DFT results

As for Si in plane 1 (site 1, with 4 Si as neighbours) at a contact of amorphous Ti0.33Si0.67 on Si, sample 3 by PET-MAD (a learned potential, unrelaxed) => segregation energy from the bulk -0.115 eV
amorphous Ti<sub>0.50</sub>Si<sub>0.50</sub> contact on Si (wide sample 8) with Se in place of the Si atom at site 3 in the film (adjacent to 6 Ti and 1 Si) by r²SCAN (VASP, relaxed) => segregation energy from the bulk -2.70 eV, shift of the electron barrier -0.00536 eV, volume added by the dopant 2.31 Å³
Ga substituting for Si in atomic layer 2 of the interface between amorphous Ti<sub>0.50</sub>Si<sub>0.50</sub> and Si (site 2, coordinated by 1 Ti and 4 Si, sample 7) by r²SCAN (VASP, relaxed) => segregation energy from the bulk -0.788 eV, shift of the electron barrier 0.114 eV, volume added by the dopant -1.24 Å³
interstitial Ga in the amorphous film of an a-Ti<sub>0.50</sub>(Si,Ge)0.50/Si<sub>0.5</sub>Ge<sub>0.5</sub> contact (site 1, 2 Ti, 4 Ge and 1 Si neighbors, sample 13) by PET-MAD (a learned potential, unrelaxed) => segregation energy from the bulk 1.21 eV
a-Ti<sub>0.50</sub>(Si,Ge)0.50/Si<sub>0.5</sub>Ge<sub>0.5</sub> (contact sample 11, dopant: S on Ge, plane 1, site 4, NN: 2 Ge, 2 Si) by PET-MAD (a learned potential, unrelaxed) => segregation energy from the bulk -0.614 eV
Sn for Si in the film (site 5, with 8 Ti and 1 Si as neighbours) at a contact of amorphous Ti0.62Si0.38 on Si, sample 2 by PET-MAD (a learned potential, unrelaxed) => segregation energy from the bulk 0.673 eV
substitutional C on Si site 11 (7 Ti and 2 Si neighbors) in the film of the amorphous Ti<sub>0.50</sub>Si<sub>0.50</sub>/Si contact (sample 7) by PET-MAD (a learned potential, unrelaxed) => segregation energy from the bulk -0.646 eV
substitutional In on Si site 1 (3 Ge and 1 Si neighbors) in layer 3 of the a-Ti<sub>0.50</sub>(Si,Ge)0.50/Si<sub>0.5</sub>Ge<sub>0.5</sub> interface (sample 4) by r²SCAN (VASP, relaxed, force limit: 0.01, spin orbit: False) => segregation energy from the bulk -0.559 eV, shift of the electron barrier 0.278 eV, volume added by the dopant 3.11 Å³
amorphous Ti<sub>0.33</sub>(Si,Ge)0.67 contact to Si<sub>0.5</sub>Ge<sub>0.5</sub> with Ge replaced by P at film site 4 (neighbouring atoms 2 Ti, 3 Ge and 1 Si, sample 4) by r²SCAN (VASP, relaxed, force limit: 0.01) => segregation energy from the bulk -0.697 eV, shift of the electron barrier -0.0551 eV, volume added by the dopant -3.25 Å³
B for Si in plane 3 (site 1, with 2 Ge and 2 Si as neighbours) at a contact of amorphous Ti0.50(Si,Ge)0.50 on Si0.5Ge0.5, sample 16 by r²SCAN (our DFT code, unrelaxed) => segregation energy from the bulk 0.0902 eV, shift of the electron barrier 0.247 eV
indium dopant replacing silicon at site 1 of atomic plane 2 (coordinated by 4 Si) at the interface between silicon and amorphous Ti<sub>0.50</sub>Si<sub>0.50</sub>, sample 8 by PET-MAD (a learned potential, unrelaxed) => segregation energy from the bulk 0.196 eV
As for Si in plane 5 (site 1, with 1 Ge and 3 Si as neighbours) at a contact of amorphous Ti0.50(Si,Ge)0.50 on Si0.5Ge0.5, sample 4 by HSE06 with spin–orbit coupling => segregation energy from the bulk -0.433 eV, shift of the electron barrier -0.736 eV